Computed values

* (110) CsCl-type SiCo surface (Pm-3m), 17.7 Å film: GGA-PBE magnetic moment 0.3 μB per atom
* (11-20) MnTiSb2 surface (P-3m1), 4.0 Å film: GGA-PBE E_surf 0.7 J m⁻²
* wurtzite GaAs, Pb substituting for Ga, 1 in 24: GGA-PBE (remark: doubtful: it includes the strain energy of another functional's geometry) substitutional energy 1.4 eV
* ZnHgSeTe (R3m), neutral vacancy on the Hg sublattice, 28-atom cell, from the pure elements: revPBE+D3(BJ) (remark: doubtful: it includes the strain energy of another functional's geometry) ΔEf 1.1 eV
* ZrTiSi4 (Amm2), Ni substituting for Si (site 4 of 4), 1 in 20: r²SCAN lattice constant a 3.618 Å, length of lattice vector b 3.600 Å, c-axis lattice parameter 14.13 Å, doped-site bond distance d_avg, averaged over the 10 nearest neighbours 2.636 Å, change in cell volume per atom -0.942 %
* (001) alpha-Sn surface, 19.9 Å film, hydrogen-capped: GGA-PBE work function φ 4.6 eV
* Zr2ScRu3P3 (Amm2): MACE-MPA-0 (machine-learned potential) S-wave velocity of the polycrystalline material 3.458 km s⁻¹, Debye characteristic temperature from elastic data 464.4 K
* K4AgAuP2 (C2/m): PBE+D3(BJ) enthalpy of formation -0.4 eV atom⁻¹
* Zr3GeO8 (P2/m): rigid-ion Morse (force field) Voigt–Reuss–Hill shear modulus 119.5 GPa, VRH Young's modulus 312.0 GPa, highest zone-center phonon frequency of the computed cell 944.1 1/cm
* (11-20) Al2PAs surface (R3m), 5.9 Å film: MACE-MPA-0 (machine-learned potential) E_surf 0.7 J m⁻²
* GaB5N5P (P3m1), neutral N vacancy (site 1 of 5), 48-atom cell, from the pure elements: SevenNet-0 (machine-learned potential) ΔEf 2.4 eV
* NaAlI4 (Pnma), neutral vacancy on the I sublattice (site 1 of 3), 24-atom cell, from the pure elements: GGA-PBEsol ΔEf 2.7 eV
* Co (Fd-3m), substitutional Rh impurity (16-fold site), 1 in 24: GGA-PBEsol substitutional energy -0.3 eV
* WMoN2 (Pmm2): GGA-PBEsol (remark: without LO-TO splitting) maximum zone-center phonon frequency (no LO-TO splitting) 586 1/cm
* (001) scheelite LaNbO4 surface, 8.6 Å film: WC ionization potential 6.7 eV
* CuGaAl4O8 (F-43m), neutral interstitial Li atom, 28-atom cell: DFT-LDA displacement d_max of the most displaced host atom 1.099 Å
* Sc3In2N5 (C2/m): r²SCAN calculated width of the largest electronic gap close to EF 1.598 eV, calculated energy gap between occupied and unoccupied states 1.598 eV
* (110) Sc4InN5 surface (I4/mmm), 6.8 Å film: PET-OMat-S (machine-learned potential) E_surf 1.0 J m⁻²
* (0001) hexagonal close-packed Zn surface, 9.9 Å film: PBE+D3(BJ) E_surf 0.8 J m⁻²; vs observed: surface energy 0.575 J/m² (hcp, single crystal, (0001) face, cleavage)
* (010) InGaN2 surface (Cm), 5.0 Å film: HSE06@PBE electron affinity (EA) 4.5 eV
* ScAl3O6 (Cm), neutral vacancy on the O sublattice (next to 3 Al), 30-atom cell, from the pure elements: GGA-PBE ΔEf 6.4 eV
* (0001) C40 CrSi2 surface, 10.5 Å film: LAK work function φ 4.1 eV; vs observed: CrSi2 (P6222): work function 3.78 eV
* Sc2Co2SnSi (Fmm2): DFT-LDA density of states within about 0.4 eV of the Fermi energy 0.939 states/eV per atom, largest single-site spin moment (m_max) 0.000 μB
* AsP, (11-20) film, about 9 Å thick, with Sb for the outermost As: GGA-PBEsol work function φ 4.4 eV
* (11-20) CdZnO2 surface (R3m), 5.1 Å film: GGA-PBE ionization potential 5.7 eV
* (100) SnSi2 surface (I4_1/amd), 8.2 Å film, hydrogen-capped: HSEsol electron affinity (EA) 3.5 eV
* Y3InP4 (Pm-3m), neutral vacancy on the P sublattice (next to 6 Y), 32-atom cell, from the pure elements: optB88-vdW (remark: doubtful: it includes the strain energy of another functional's geometry) ΔEf 3.5 eV
* (001) Ir2Pd3 surface (Immm), 6.8 Å film: vdW-DF-cx (remark: doubtful: it includes the strain energy of another functional's geometry) E_surf 2.4 J m⁻²
* SnGeSeTe (Pm), neutral Se-on-Ge antisite (next to 1 Se and 2 Te), 32-atom cell, from the pure elements: r2SCAN+rVV10 ΔEf 1.1 eV
* NbWS3Se (P3m1), neutral interstitial O atom, 24-atom cell: GFN1-xTB (tight binding) density of states within about 0.4 eV of the Fermi energy 0.338 states/eV per atom
* Ti4Nb3Al9 (P4/mmm), Mg substituting for Ti (site 3 of 3), 1 in 8: GGA-PBEsol density of states within about 0.4 eV of the Fermi energy 0.597 states/eV per atom
* GeSi7 (R3), Bi substituting for Ge, 1 in 4: GGA-PBEsol (remark: doubtful: it includes the strain energy of another functional's geometry) substitutional energy 1.1 eV